Simulation summary

We ran rev-vdW-DF2 on r2SCAN+rVV10 geometries on the reaction Si-O + NH3 → Si-NH2 + H-O of one molecule with one Si-O bond in amorphous HfSiO4 (at one 1.59 Å bond picked for a low product, with the attacked Si bonded to 4 O, and the leaving O to 1 Si and 1 Hf at an angle of 103° to the bond) (remark: not checked against measurements; a learned potential made the glass; the search is unsure in glasses with a metal) and found that its pre-reaction complex (PRC) formation energy from the free gas molecule and the empty glass host is -0.34 eV. When an H on metal at interstitial H (charge -1) in amorphous InGaZnO_x (In/Ga/Zn molar ratio 3/2/1) is calculated with r2SCAN (remark: such values missed their lab check, which had only other elements; a learned potential made the glass; some sites aren't minima in HSE06; some sites include a lasting rearrangement of the glass; most sites probably have a lower form), the mean magnitude of the ²H quadrupolar coupling constant C_Q over 32 sites is 0.059 MHz, the smallest ²H NMR quadrupolar coupling magnitude C_Q in a set of 32 sites is 0.037 MHz, the magnitude of the ²H NQCC C_Q, highest of 32 sites is 0.087 MHz, the 1σ variation over 32 sites in the unsigned ²H NMR quadrupolar coupling C_Q is 0.014 MHz, the average absolute quadrupolar coupling constant C_Q of H-2, 3 sites bonded to 1 In is 0.053 MHz and the average absolute quadrupolar coupling constant C_Q of H-2, 10 sites bonded to 2 In is 0.056 MHz. We ran rev-vdW-DF2 on atomic N adsorbed on Ru(0001) precovered with 0.6 cymene per nm² (1.59 nm² cell, cymene: p-cymene) (remark: this method missed its lab check on clean surfaces; the clean surface's cell may differ in width) and found that its ΔΔE_ads vs. clean surface (positive = weaker binding) is -0.05 eV. When the reaction Si-O + NH3 → Si-NH2 + H-O of one molecule with one Si-O bond in Zn2SiO4 with an amorphous structure (single reaction site chosen for low E_product, 1.65 Å bond, first shell of attacked Si: 4 O, of leaving O: 1 Si and 2 Zn, θ at O = 119° and 123° relative to the bond) is calculated with r2SCAN on r2SCAN+rVV10 geometries (remark: barely checked against measurements; a learned potential made the glass; other bonds change too; probably about 0.2 eV too low, to judge by coupled cluster on molecules; the search is unsure in glasses with a metal), the transition state energy ETS (referenced to the free gas and pristine glass) is 1.94 eV. When the Ti_Hf-Vac_O complex in polar orthorhombic hafnium oxide in Pca2_1, No. 29 (charge -1, spin 1/2, on the O site with 4 Hf at a mean 2.18 Å, about C1 symmetry, nucleus: Ti with 6 O at 1.99 to 2.56 Å, part of the defect and with the most spin) is calculated with HSE06 (remark: transition-metal guests' couplings missed their lab check; the electron may be partly the host's own; the orbital term is left out, and may be large), the dipolar hyperfine constant T for ⁴⁷Ti (A∥ = a_iso + 2T) is 15.8 MHz. We ran r2SCAN on an O atom (bonded to 3 In and 1 Zn; 3.98 Å from the defect) (the higher in shift of 2 such) at interstitial H (charge +1; as a hydroxyl; nearest metals In at 2.6 Å, In at 2.7 Å, In at 2.7 Å, In at 2.8 Å and In at 2.8 Å) in a-InZnO (In:Zn = 5:1) (remark: not checked against measurements; a learned potential made the glass; without the cell's charged background, about 0.2 eV higher per unit of positive charge; with the core hole its sign may differ) and found that its initial-state O 1s binding energy relative to the average for oxygen in the defect-free film is 0.61 eV and its initial-state oxygen 1s core-electron binding energy minus that of the same atom without the defect is 0.02 eV. We ran spin-polarized r2SCAN+rVV10 on geometries relaxed without spin on a shorted capacitor of wurtzite Al0.67Sc0.33N (0001) on Pt(111) and under Nb-ended NbN(111) (8 cation planes thick, ordered alloy with zigzag chains of the rarer cation, fcc Pt and rock-salt NbN strained to fit the film, abrupt single-domain model, polarized away from the top interface) (remark: the same calculation in HSE06 missed its lab check; the top electrode is strained by up to 5.0%) and found that its electron Schottky barrier height with polarization pointing away from the interface is 1.24 eV, its electron barrier height for polarization directed toward the interface is 2.24 eV, its p-type Schottky barrier with polarisation pointing away from the interface is 2.13 eV and its hole SBH at the interface on the head side of the polarization vector is 1.13 eV. When interstitial H in amorphous In2O3 (in cells of 150 atoms) is calculated with HISS (remark: a learned potential made the glass; not checked against measurements; some of its traps are shallow in r2SCAN, and may ionise in a larger cell), the sample-to-sample standard deviation of the ε(+1/-1) charge transition level, each charge state at its most stable site is 0.27 eV. When wurtzite AlN with Ca on 8.33% of the cation sites and Sn on 8.33% of the cation sites (stress-free, one quasi-random Al40Ca4Sn4N48 cell, uniform polarization reversal through the layered hexagonal structure) is calculated with PBEsol (remark: not checked against measurements), the polarization reversal barrier is 203.8 meV per formula unit, the end-point energy difference of the switching path (final minus initial) at fixed dopant arrangement is 5.7 meV per formula unit and the Ps = ΔP/2 along the c axis is 126.3 μC cm⁻². When Ni_Zn in wurtzite zinc oxide (charge 0, spin 1, about Cs symmetry, nucleus: O with 4 Zn at 1.97 to 1.98 Å, 4.95 Å from the atom with the most spin) is calculated with r2SCAN on HSE06 geometries, the oxygen-17 quadrupole coupling constant (QCC) is -0.11 MHz and the ∫(ρ↑ − ρ↓) dV over the atom's Voronoi cell is 0.003 electrons. When CHCHNH adspecies on the Al termination of Ni2Al3(10-11) is calculated with r2SCAN+rVV10//rev-vdW-DF2 (remark: the same calculation in rev-vdW-DF2 missed its lab check), the formation energy relative to CH4(g), NH3(g) and H2(g) is 1.17 eV. We ran PBEsol on r2SCAN geometries on amorphous W64B20N16 with one added B atom (initially placed in the largest voids and relaxed, averaged over sites) (remark: not checked against measurements; a learned potential made the glass; the glass settled further at some sites) and found that its heat of solution relative to bulk B is -0.40 eV. We ran HSE06 ΔSCF on r2SCAN+rVV10 geometries on an N atom (in C4H13N2Si; bonded to 2 C and Si) of the adsorbed product of the step O-H* + SiH(NMe2)3 → O-SiH(NMe2)2* + HNMe2 on hydroxylated anatase TiO2(001), with 4.7 terminal OH per nm² (coverage 0.78 per nm²) (remark: not checked against measurements; the real surface's full reconstruction is left out; the product may have lower forms) and found that its N 1s core-level shift (CLS) referenced to N with 2 C and one Si as bonded neighbors in the free tris(dimethylamino)silane (3DMAS) molecule is 0.15 eV. When the reaction SiH4(g) → SiH3* + H* (dissociative adsorption; SiH3 goes to the Ge atom and H to the B atom) at the two atoms of one dimer (bare Ge and bare B) on clean (001) surface of germanium with 2×1 periodicity (2.56 nm² supercell) is calculated with r2SCAN+rVV10, the product-state bond length of the newly formed Si–Ge bond is 2.38 Å and the product-state bond length of the newly formed H–B bond is 1.20 Å. We ran optB88-vdW//rev-vdW-DF2 on the decomposition of surface-bound SiH2F2 to surface-bound SiH2F and fluorine adatom on Ir(100) (remark: the same calculation in rev-vdW-DF2 missed its lab check; it probably has a faster way to split; only an estimate, as no saddle converged; a reactant or product has no intact minimum) and found that its transition-state energy relative to the gas-phase reactant is -0.28 eV. When the reaction Cu(CF3COO)2* → Cu vacancy + Cu(CF3COO)2(g) at a top Cu atom (originally bonded to 4 Cl) on (001) CuCl2 (1.67 nm² supercell) is calculated with RPBE//r2SCAN+rVV10 (remark: not checked against measurements; a lower magnetic state may exist; its electronic state is in doubt), the desorption energy (E_des) of the etch product is -0.41 eV. When a free-standing (011) slab of polar orthorhombic (Pca21) ZrO2 with 6 cation layers (c-axis polarization, 38 Å² cell, 3 H2O added to each surface, 1 H⁺ relocated from the positively poled to the negatively poled surface) is calculated with r2SCAN+rVV10 (remark: not checked against measurements), the ⟨d(M–OH)⟩ for μ_3-OH on the P+ face is 2.28 Å and the mean Bader charge of μ_3-OH on the face at the positive end of the polarization is -0.70 e. We ran ωB97M-V/SMD//B3LYP-D4 on F⁻ attack on a Zr(OH)F2-OZr(OH)3 cluster representing ZrO2 with Zr–O bond rupture in aqueous medium (with 3 extra explicit water molecules and 1 M etchant, route where the new group first attaches to the metal) (remark: this method missed its lab check; includes the metal's uptake of water; the metal may hold too few waters; forms with a further bridge, which can be much lower, were left out) and found that its electronic energy change from the isolated reactants to the product complex is -162.2 kJ/mol. When a C atom (bonded to 3 H and C; C-C 1.52 Å) of intact adsorbed GaEt3 on pristine β-Si3N4(0001) (adsorption density 0.67 nm⁻²) is calculated with r2SCAN ΔSCF on r2SCAN+rVV10 geometries (remark: its lab check passed, but had no case like this; the surface is metastable, as it has a lower form; partly dissociated, with a bond stretched by over 18%; at best metastable, as a reacted form is lower), the C 1s binding energy (referenced to the vacuum level of the adsorbate-free surface, calibrated to one measured line) is 290.84 eV. When Pca2₁ HfO2 with 6.25% La on cation sites and compensating vacancies on 1.56% of O sites, dopants filling adjacent cation planes perpendicular to the b axis in turn (at zero stress, Hf30La2O63 supercell without domain walls, tensor axes: 1 long axis, 3 along P (P = 0 in fluorite)) is calculated with r2SCAN (remark: not checked against measurements), the piezoelectric stress constant e33 is -1.54 C/m², the piezoelectric stress constant e31 is -2.21 C/m², the piezoelectric stress constant e32 is -1.53 C/m², the piezoelectric stress constant e15 is -0.47 C/m² and the piezoelectric stress constant e24 is 0.53 C/m². When a neutral Be atom on In's site in unpassivated clean InP(110) surface (1.47 nm² supercell) is calculated with r2SCAN+rVV10, the QTAIM charge of the Be atom in the top atomic layer is 1.61 e, the Bader charge of Be in the second atomic layer is 1.61 e, the net Bader charge on the Be atom in the third atomic layer is 1.61 e, the Bader charge of Be in layer 4 is 1.61 e and the Bader charge of Be in the fifth subsurface layer is 1.61 e. We ran PBEsol on r2SCAN geometries on Pd migration by the vacancy mechanism in MoSi2 in I4/mmm (on Mo's site, paired with a vacancy of Mo) (remark: not checked against measurements; an upper bound; activation energies built on it missed their lab check) and found that its activation energy for migration within the (001) plane is 6.17 eV, its upper bound on the migration barrier for three-dimensional diffusion is 7.13 eV and its energy of the highest solute–vacancy exchange transition state above the lowest-energy solute–vacancy pair is 4.88 eV. We ran harmonic transition-state theory on optB88-vdW//rev-vdW-DF2 on the reaction Ru(C6H6)(chd)* → Ru(cyclo[CCHCHCHCHCH])(chd)* + H* on Al-terminated RuAl(100) precovered with 4.3 C2H5 per nm² (1.61 nm² cell, chd: 1,3-cyclohexadiene) (remark: the same calculation in rev-vdW-DF2 missed its lab check on clean surfaces' barriers; the barrier may be too high, as the path starts above the reactants' lowest state; the barrier may be too low, as DFT didn't follow the whole path; may be too fast, as any rise to the separated fragments isn't counted) and found that its log₁₀ of the forward rate constant kf (s⁻¹) at 200 °C is -4.4, its log₁₀ of the forward rate constant kf (s⁻¹) at 300 °C is -1.6, its log₁₀ of the forward rate constant kf (s⁻¹) at 400 °C is 0.4 and its log10(sr) at 300 °C, with sr the reactive sticking coefficient without blocking by the layer is -13.1. We ran r2SCAN+rVV10 on a C atom (bonded to H and 2 C; C-C 1.36 to 1.44 Å; one of 2 alike) of intact adsorbed MgCp2 on amorphous SiO2 after drying, with 1.4 free OH/nm² and exposed, strained Si centers (adsorption density 0.69 nm⁻²) (remark: one small patch, and a learned potential made the glass; the surface is metastable, as it has a lower form; partly dissociated, with a bond stretched by over 18%; at best metastable, as a reacted form is lower) and found that its bond length d(C-H) is 1.08 Å and its height above the topmost non-hydrogen atom of the adsorbate-free surface is 2.2 Å.